First-principles data

According to r2SCAN, a (110)-oriented surface of tetragonal Mg₄GaSn₅ (P4/mmm, tetragonal) (4.7 Å thin film) has a density of electronic states g(E) within roughly 0.2 eV on either side of the Fermi level of 0.386 states/eV per atom.

At the r2SCAN level, a (110) film of Zr2FeIn (about 9 Å thick (on the ordered crystal's own axes), with Sn for the outermost In) shows a density of electronic states g(E) within roughly 0.2 eV on either side of the Fermi level of 0.601 states/eV per atom.

According to r2SCAN+SOC, Sc5GeTe4 (I4/m) has a density of electronic states g(E) within roughly 0.2 eV on either side of the Fermi level of 0.607 states/eV per atom.

At the PBEsol level, monoclinic HfSnSe₂Te₂ (C2/m, monoclinic) shows a density of electronic states g(E) within roughly 0.2 eV on either side of the Fermi level of 0.419 states/eV per atom.